Computed values

crystal & symmetry & case & theory & remark & result \\
\hline
C7 Si5 & No. 6 & Sn(Si) (site 5 of 5), 1 in 20 & HSE06 hybrid DFT & doubtful: it includes the strain energy of another functional's geometry & substitution energy E_sub 3.68 eV \\
Cr3 Mn1 Ta2 & No. 65 & - & mBEEF & - & electronic DOS in a window of about ±0.4 eV centered on the Fermi energy 0.725 states/eV per atom \\
Ag1 Hf2 Li1 Sc2 Se8 & No. 44 & - & r²SCAN0 & - & calculated Eg 2.28 eV \\
(11-20)-oriented Co3 Ni2 Pd1 surface & No. 156 & 7.6 Å film & HSE06 hybrid DFT & - & calculated Eg 0.00 eV \\
YCu4Al2 & I4/mmm & Au substituting for Cu, 1 in 16 & DFT (PBEsol) & - & substitution energy E_sub -0.55 eV \\
Ag4 Cu4 Pt1 & No. 139 & - & MACE-MPA-0 (machine-learned potential) & - & isotropic shear modulus μ (Hill approximation) 33.11 GPa; aggregate Young's modulus Y (VRH) 90.01 GPa; single-crystal elastic constant C11 159.0 GPa; single-crystal elastic constant C12 72.14 GPa; single-crystal elastic constant C13 95.87 GPa; single-crystal elastic constant C33 117.4 GPa \\
CuAu-ordered CuAlSe2 & P-4m2 & Ni substituting for Cu, 1 in 8 & r²SCAN+D3(BJ) & - & substitution energy E_sub 0.49 eV \\
Al5 Rh2 & No. 194 & Mo(Rh) (12-fold site), 1 in 8 & r2SCAN meta-GGA & - & substitution energy E_sub 2.71 eV \\
Ag1 Co2 Cu3 & No. 156 & Ni(Cu) (next to 3 Ag and 9 Cu), 8.33% Ni & r2SCAN meta-GGA & - & a-axis lattice constant 2.593 Å; unit cell dimension c 12.64 Å; average distance from the dopant site to its 12 nearest neighbors 2.609 Å; per-atom volume change ΔV/V0 -0.344 % \\
(0 0 1)-oriented magnesium tetraboride surface & No. 62 & 3.7 Å film & SCAN+rVV10 & doubtful: it includes the strain energy of another functional's geometry & surface energy γ 2.44 J m⁻² \\
Au2 Ba1 Ga1 Si1 & No. 129 & - & DFT (PBEsol) & - & single-crystal elastic constant C33 124.3 GPa; single-crystal elastic constant C44 43.54 GPa; Poisson's ratio (Hill) 0.319; aggregate compressional wave velocity VP 3.671 km/s; transverse sound velocity vt of the polycrystalline aggregate 1.893 km/s; elastic Debye temperature θD 227.8 K \\
Au3InAl & P21/m & (010) surface, 4.3 Å film & DFT-LDA & - & electronic DOS in a window of about ±0.2 eV centered on the Fermi energy 0.466 states/eV per atom \\
Ga5P4Sb & I-4 & neutral O interstitial, 30-atom cell & r2SCAN meta-GGA & - & maximum displacement of a host atom from its unrelaxed position 0.470 Å \\
Na4GaI5 & C2/m & (100) surface, 19.7 Å film & HSE06 hybrid DFT & - & mean nearest-neighbour (NN) spacing 3.116 Å; slab thickness d between the centres of the outermost atoms 18.60 Å; closest atom–atom distance 2.928 Å \\
O4 Ti1 V1 & No. 119 & - & r2SCAN meta-GGA & - & electronic DOS in a window of about ±0.4 eV centered on the Fermi energy 0.431 states/eV per atom; near-EF spin polarization 99.06 %; largest local spin magnetic moment μ_spin 1.047 μB; ΔE_mix vs. I41/amd TiO2 and I41/amd VO2 31.82 meV per atom \\
(1 1 0)-oriented Ca1 Ir2 Zr1 surface & No. 123 & 11.4 Å film & DFT (PBEsol) & - & work function φ 3.76 eV \\